Q: What does DFT-PBEsol give for RaP2O6 [P-31m]?
A: The formation energy from the elements is -2.37 eV per atom.

Task: estimate the PET-OMat-S (machine-learned potential) result for Mo2N5Nb3 [P-6m2].
Answer: formation energy from the elements -0.83 eV per atom

Task: estimate the BLYP result for Al2GaInSb4 [I-4] (remark: doubtful: it includes the strain energy of another functional's geometry).
Answer: formation energy from the elements -0.28 eV per atom

Task: estimate the DFT-PBEsol result for AlNi2Ru3 [P3m1].
Answer: formation energy from the elements -0.09 eV per atom

Task: estimate the r2SCAN+D3(BJ) result for CaClMgP [R-3m].
Answer: formation energy from the elements -1.77 eV per atom

Q: What does DFT-PBEsol give for CaGa6Pd [P4/mmm]?
A: The formation energy from the elements is -0.44 eV per atom.

Q: What does DFT-HSE06 give for C2Hf3Si2V [P3m1] (remark: doubtful: it includes the strain energy of another functional's geometry)?
A: The formation energy from the elements is -0.76 eV per atom.

Q: What does DFT-r2SCAN give for Hg6SSe2Te3 [Pm]?
A: The formation energy from the elements is -0.21 eV per atom.

Task: estimate the PET-MAD-S 1.6 (machine-learned potential) result for BrCa4IN2 [R-3m].
Answer: formation energy from the elements -1.57 eV per atom

Q: What does PET-OMAD-S (machine-learned potential) give for HgKLiTe2 [I-4m2]?
A: The formation energy from the elements is -0.73 eV per atom.

Task: estimate the PET-OMat-S (machine-learned potential) result for Ti4W [I4/m].
Answer: formation energy from the elements 0.02 eV per atom

Task: estimate the MACE-MPA-0+D3(BJ) (machine-learned potential) result for LuSbBr6 [C2].
Answer: formation energy from the elements -1.55 eV per atom